Calculated properties

[rev-vdW-DF2] MoO2Br2 adsorbed on Si-terminated Mo3Si(110) precovered with 17.7 Si per nm², 1.35 nm² cell (remark: this method missed its lab check on clean surfaces; the surface itself rearranges; an adsorbed state may be short-lived; the search may have missed a lower arrangement of the layer): binding energy to the surface (negative if bound) = -2.29 eV
[optB86b-vdW on r2SCAN geometries] NbAl3 in I4/mmm, molybdenum on the aluminum site, most stable of the symmetry-inequivalent sites, chemical-potential limits from the pure elements or the onset of spontaneous vacancies, other compounds neglected (remark: not checked against measurements): dissolution energy of Mo from bulk Mo (Nb-rich) = 1.47 eV, dissolution energy of Mo from bulk Mo (Al-rich) = 2.03 eV